At the MACE-MPA-0 (machine-learned potential) level, Li₄CaPbTa₄O₁₄ (Cmmm) (remark: doubtful: the cell and its end members may not have kept one structure) shows an energy of mixing from Li2PbTa2O7 and Li2CaTa2O7 in the I4/mmm structure of -0.600 meV/atom.